First-principles data

Within HSE06 hybrid DFT, indium-site magnesium (Mg_In) in cubic indium sesquioxide (charge 0, spin 1/2, on the In site with 6 O at a mean 2.19 Å, about C2 symmetry, nucleus: In with 6 O at 2.17 to 2.23 Å, 4.74 Å from the atom with the most spin, mean of 2 alike) (remark: a lower, rearranged state exists) is found to have a CQ(¹¹⁵In) of 156 MHz, an asymmetry parameter η of 0.26 and a spin density integrated over the atom's Voronoi cell of 0.000 electrons.
Within DD-PBE0 on HSE06 geometries, the aluminum–vacancy complex (Al_Zn–V_Zn) in indium gallium zinc oxide (InGaZnO₄) (space group P2/m) (Ga and Zn ordered in rows, charge 0, spin 1/2, about C1 symmetry, nucleus: In with 6 O at 2.10 to 2.28 Å, 4.62 Å from the atom with the most spin) (remark: this charge is never the stable one) is found to have a CQ(¹¹⁵In) of 221 MHz and a spin density integrated over the atom's Voronoi cell of 0.000 electrons.